HoAgSe2 (I41/amd) / DFT (PBEsol) / length of lattice vector a: 5.600 Å / lattice parameter c: 11.73 Å / crystallographic density Dx: 7.774 g cm⁻³ / mean nearest-neighbour (NN) spacing: 2.801 Å [observed: HoAgSe2 (tetragonal, AgYbS2 type, I41md): density = 7.42 g/cm³ (X-ray)]
TlSbO3 (R-3) / DFT (PBE) / calculated electronic band gap: 2.55 eV